Computed values

compound & symmetry & system & method & remark & result \\
\hline
Al3GaAs4 & P-43m & - & DFT-PBEsol & - & formation energy -0.40 eV/atom \\
tetragonal C3 Nb1 Ta2 & I4/mmm & substitutional N on the C site (next to 4 Nb and 2 Ta), sublattice concentration 1/15 & DFT-PBEsol & - & substitution energy -1.12 eV \\
rhombohedral boron subphosphide (B$_{6}$P) & R$\bar{3}$m & (10$\bar{1}$1)-oriented surface, 9.5-Å-thick slab & DFT-PBE & - & ionization energy 5.76 eV \\
monoclinic ordered Mg$_{0.2}$Cd$_{0.4}$Zn$_{0.4}$S & Cm & neutral Zn antisite on the Cd site (site 2 of 2), 30-atom supercell & DFT-PBEsol & - & mean outward shift of the defect site's first shell of neighbours -0.163 Å; largest shift of a host atom 0.164 Å \\
D0a TaNi$_{3}$ & - & (100)-oriented surface, 4.3-Å-thick slab & DFT-PBEsol & doubtful & density of states within about 0.2 eV of the Fermi level 0.765 states/eV per atom \\
TaTiO4 & Cmmm & (010) surface, 3.4 Å film & DFT-PBE & - & electron affinity 5.27 eV \\
orthorhombic C3 Hf2 Ta1 & Immm & (010)-oriented surface, 9.1-Å-thick slab & DFT-PBEsol & - & work function 3.68 eV \\
orthorhombic ordered In$_{0.5}$Ga$_{0.5}$Sb$_{0.25}$P$_{0.75}$ & Cmm2 & - & MACE-MPA-0 (machine-learned potential) & - & volume 25.8 Å³/atom \\
InGa2AlO6 & R3 & - & DFT (r2SCAN) & - & calculated widest gap near the Fermi level 3.419 eV; calculated gap between filled and empty levels 3.419 eV \\
3R-LaCuO$_{2}$ & - & (11$\bar{2}$0)-oriented surface, 7.6-Å-thick slab & LAK & doubtful: it includes the strain energy of another functional's geometry & surface energy 0.86 J/m2 \\
orthorhombic Ca1 Cu1 Zn4 & Cmmm & - & DFT-PBEsol & - & density 6.196 g/cm³; mean distance to the nearest neighbour 2.620 Å; lattice constant a 5.265 Å; lattice constant b 8.956 Å; lattice constant c 4.150 Å; mean distance from Cu to its 6 nearest neighbours 2.543 Å \\
monoclinic Ag1 P1 S3 & C2/m & - & DFT-PBEsol & - & shortest distance between two atoms 2.006 Å \\